ordered Hf0.5Zr0.5O2 [Pc, monoclinic], Al–Sc defect pair (Al_Zr–Sc_Hf), polar orthorhombic phase, Hf and Zr in alternate (001) planes, charge -1, spin 1/2, about C1 symmetry, nucleus: Zr with 7 O at 2.03 to 2.31 Å, 4.72 Å from the atom with the most spin by r2SCAN on HSE06 geometries (remark: this charge is never the stable one; the isotropic part lacks core polarization; in a test radical the isotropic part was over 25% off the all-electron value) -> anisotropic component (A∥ − A_iso)/2 of the ⁹¹Zr hyperfine tensor -0.86 MHz
monoclinic ZrO2, N–F defect pair (N_O–F_i), charge -1, spin 1/2, on the O site with 3 Zr at a mean 2.09 Å, about C1 symmetry, nucleus: Zr with 6 O at 2.05 to 2.32 Å and 1 N at 2.18 Å, 2.18 Å from the atom with the most spin by DFT-HSE06 (remark: this charge is never the stable one; the isotropic part lacks core polarization) -> anisotropic component (A∥ − A_iso)/2 of the ⁹¹Zr hyperfine tensor 0.46 MHz